First-principles data

## originally unterminated anatase TiO2(101) in which 3.4 oxygen atoms per nm² have each been exchanged for 2 chlorine, A = 1.16 nm² per surface cell
r2SCAN+rVV10 results
highest occupied energy level of the slab with respect to vacuum: -8.40 eV
CBM of the slab vs. vacuum: -6.18 eV

## OH-terminated α-quartz SiO2(0001) (geminal silanols, 9.7 OH/nm²), etch step (*O)Si(OH)3 + HF(g) → *OH + SiF(OH)3(g) (HF breaking the last Si-O back bond; once the site has reacted with 1 H2O), 1.44 nm² slab model
r2SCAN+rVV10 results
energy of the highest occupied state of the initial slab, referenced to vacuum: -7.95 eV
E_LUMO (slab, before reaction, vs. vacuum): -1.64 eV
highest occupied energy level of the slab relative to vacuum after the reaction step and removal of any gaseous product: -8.13 eV
lowest unoccupied energy level of the slab relative to vacuum after the reaction step and removal of any gaseous product: -1.89 eV

## H/Si0.5Ge0.5(100)-(2×1) at a coverage of one H on each dimer atom, etch step (*Ge)2(*GeH)SiH + H(g) → (*Ge)(*GeH)SiH2 + *Ge• (H• breaking the Si-Ge back bond, from the Si side), at a site with one Si that starts bonded to H at 1.49, Ge at 2.38, Ge at 2.39 and Ge at 2.45 Å, whose 2.39 Å bond breaks, 1.22 nm² cell
r2SCAN+rVV10 results
remark: its k-points omit Γ, so the gap may be too wide; one random arrangement of the alloy
energy of the highest occupied state of the initial slab, referenced to vacuum: -5.06 eV
E_LUMO (slab, before reaction, vs. vacuum): -3.38 eV

## (110) surface of silicon with every outermost atom terminated by a single fluorine atom, etch step (*Si)SiF3 + HF(g) → *SiH + SiF4(g) (HF breaking the last Si-Si back bond; once the site has reacted with 2 F2), 1.25 nm² slab model
r2SCAN+rVV10 results
remark: its k-points omit Γ, so the gap may be too wide
energy of the highest occupied state of the initial slab, referenced to vacuum: -7.05 eV
E_LUMO (slab, before reaction, vs. vacuum): -5.03 eV

## (111) surface of cubic bixbyite In2O3, initially clean, after substitution of 2 Cl for each of 0.6 O atoms per nm², A = 1.78 nm² per surface cell
r2SCAN+rVV10 results
highest occupied energy level of the slab with respect to vacuum: -6.74 eV
CBM of the slab vs. vacuum: -5.29 eV

## (10-10) face of AlN with one F adsorbed on each topmost Al site and one H on each topmost N site, etch step *AlF + *NH + HF(g) → *AlF-F + *NH-H (HF splitting its H-F bond over AlF and NH), 0.93 nm² slab model
r2SCAN+rVV10 results
energy of the highest occupied state of the initial slab, referenced to vacuum: -8.55 eV
E_LUMO (slab, before reaction, vs. vacuum): -3.28 eV
out-of-plane dipole change per cell at the transition state (relative to the surface before reaction, positive outwards): -0.04 e Å

## fluorinated monoclinic ZrO2(-111), with 18.0 F per nm², etch step *ZrF4 + *O + HF(g) + HF(g) → *ZrF4-F + *O-H + HF(g) (HF splitting its H-F bond over ZrF4 and O, with a second HF as the proton's relay), at a site with one Zr that starts bonded to O at 1.97, O at 1.99, O at 2.24, F at 2.02, F at 2.07, F at 2.16 and F at 2.36 Å, 1.33 nm² cell
r2SCAN+rVV10 results
remark: the surface is metastable, as it has a lower form
energy of the highest occupied state of the initial slab, referenced to vacuum: -9.62 eV
E_LUMO (slab, before reaction, vs. vacuum): -4.91 eV
out-of-plane dipole change per cell at the transition state (relative to the surface before reaction, positive outwards): -0.05 e Å

## β-Si3N4(0001) surface with 6.0 NH2 groups and 6.0 NH groups per nm², etch step (*N)2(*NH)TiF + HF(g) + H2O(g) → (*N)2TiF2···*NH2 + H2O(g) (HF adding across the Ti-N back bond (to *NH), with H2O as the proton's relay; Ti in place of the reacting Si atom), 1.50 nm² slab model
r2SCAN+rVV10 results
energy of the highest occupied state of the initial slab, referenced to vacuum: -4.51 eV
E_LUMO (slab, before reaction, vs. vacuum): -1.59 eV
highest occupied energy level of the slab relative to vacuum after the reaction step and removal of any gaseous product: -4.66 eV
lowest unoccupied energy level of the slab relative to vacuum after the reaction step and removal of any gaseous product: -2.15 eV

## HCl-treated amorphous HfO2 with 3.3 HCl/nm² adsorbed on a surface that started with 6.7 OH/nm², A = 1.20 nm² per surface cell
HSE06//r2SCAN+rVV10 results
remark: a rebuilt layer, which a real surface needn't reach; one patch of a glass that a learned potential made
highest occupied energy level of the slab with respect to vacuum: -7.40 eV
CBM of the slab vs. vacuum: -1.88 eV

## Cl-covered GaAs(110) at a coverage of 11.8 Cl atoms/nm², starting from the clean surface, A = 1.35 nm² per surface cell
HSE06//r2SCAN+rVV10 results
remark: a rebuilt layer, which a real surface needn't reach; r2SCAN+rVV10 missed its lab check on level shifts
highest occupied energy level of the slab with respect to vacuum: -6.53 eV
CBM of the slab vs. vacuum: -5.08 eV

## hydroxylated rutile SnO2(110), with 4.7 terminal OH and 4.7 bridging OH per nm², inhibitor layer of (dimethylamino)trimethylsilane (bound by SiMe3(NMe2) + H* → SiC3H9* + C2H7N), 0.8 molecules per nm² in a 1.29 nm² surface cell
r2SCAN+rVV10 results
remark: this layer may not form
vacuum-aligned highest occupied level of the slab: -6.86 eV
LUMO energy of the slab relative to the vacuum level: -5.11 eV

## HfOF2 (amorphous), A = 1.39 nm² per surface cell
HSE06-D3(BJ)//r2SCAN+rVV10 results
remark: one site of one small amorphous model
highest occupied energy level of the slab with respect to vacuum: -9.80 eV
CBM of the slab vs. vacuum: -3.26 eV

## (0001) face of 4H-SiC with one hydrogen atom bonded to every surface silicon atom, etch step (*C)3SiH + H2O(g) + H2O(g) → (*C)3Si(OH) + H2(g) + H2O(g) (H2O replacing H, with a second H2O as the proton's relay), 0.98 nm² slab model
r2SCAN+rVV10 results
remark: on the hexagonally stacked one of this polytype's two terraces
energy of the highest occupied state of the initial slab, referenced to vacuum: -6.13 eV
E_LUMO (slab, before reaction, vs. vacuum): -3.29 eV
out-of-plane dipole change per cell at the transition state (relative to the surface before reaction, positive outwards): 0.43 e Å

## OH-terminated a-WO3 (4.1 OH/nm²) as a model for tungsten native oxide, full inhibitor layer of bis(dimethylamino)dimethylsilane (bound by SiMe2(NMe2)2 + 2 H* → SiC4H13N* + C2H7N), 2.0 molecules per nm² in a 1.46 nm² surface cell
r2SCAN+rVV10 results
remark: one patch of a glass that a learned potential made; the first product reacted further
vacuum-aligned highest occupied level of the slab: -5.32 eV
LUMO energy of the slab relative to the vacuum level: -2.69 eV

## H-terminated Ge(111) surface, one H atop each top Ge atom, after I substitution of 2.4 H nm⁻², A = 1.25 nm² per surface cell
HSE06//r2SCAN+rVV10 results
remark: r2SCAN+rVV10 missed its lab check on level shifts
highest occupied energy level of the slab with respect to vacuum: -5.35 eV
CBM of the slab vs. vacuum: -4.18 eV

## α-PdCl2(110), A = 1.55 nm² per surface cell
r2SCAN+rVV10 results
highest occupied energy level of the slab with respect to vacuum: -6.67 eV
CBM of the slab vs. vacuum: -5.50 eV

## OH-terminated wurtzite ZnO(0001) with a bridging hydroxyl density of 5.6 nm⁻², inhibitor layer of (dimethylamino)trimethylsilane (bound by SiMe3(NMe2) + H* → SiC3H9* + C2H7N), 0.7 molecules per nm² in a 1.44 nm² surface cell
r2SCAN+rVV10 results
remark: this layer may not form
vacuum-aligned highest occupied level of the slab: -4.50 eV
LUMO energy of the slab relative to the vacuum level: -2.92 eV

## OH-covered a-Ta2O5 with 4.7 OH sites per nm², reaction O-H* + HfCl4 → O-HfCl3* + HCl (first ligand exchange), lateral cell size 1.27 nm²
r2SCAN+rVV10 results
remark: one patch of a glass that a learned potential made
energy of the slab's highest occupied state with respect to vacuum prior to reaction: -6.64 eV
pre-reaction slab LUMO (vs. vacuum): -2.91 eV
surface-normal dipole of the simulation cell at the TS minus that of the surface before reaction (positive outwards): -1.12 e Å

## clean α-Al2O3(0001) surface, etch step CH2F2(g) → CH2F (on 1 O) + F (on 1 Al) (CH2F2 breaking its C-F bond), 1.37 nm² slab model
r2SCAN+rVV10 results
energy of the highest occupied state of the initial slab, referenced to vacuum: -6.70 eV
E_LUMO (slab, before reaction, vs. vacuum): -1.34 eV
out-of-plane dipole change per cell at the transition state (relative to the surface before reaction, positive outwards): -0.13 e Å